compound & system & method & remark & result \\
\hline
reaction Ru(chd)(CO)3* → Ru(cyclo[CH2CHCHCHCHCH])(CO)3* + H* on Ru(0001) precovered with 1.3 chd per nm² & 1.59 nm² cell, chd: 1,3-cyclohexadiene & rev-vdW-DF2 & the search may have missed a lower arrangement of the layer & length of the breaking C-H bond in the transition state 1.41 Å; absolute value of the transition-state imaginary frequency, frozen slab 738 cm⁻¹; net Bader charge of the adsorbate at the transition state -1.33 e; ZPVE correction to the forward barrier height -0.23 eV \\
freestanding (001)-oriented antipolar Pbca HfO2 thin film with a thickness of 6 cation layers & Miller indices referred to a 10.0 × 5.2 × 5.0 Å cell, under +3% biaxial strain, clean surfaces & r²SCAN on r²SCAN+rVV10 geometries & not checked against measurements & surface formation energy (mean of both faces, relative to the equally strained crystal) 1.82 J/m²; excess energy over the strain-free bulk monoclinic polymorph (P21/c) 646.1 meV per cation; energy of the corresponding bulk at the same strain with respect to unstrained monoclinic (P21/c) bulk 123.6 meV per cation; absolute vacuum-level difference between the two surfaces 0.00 eV \\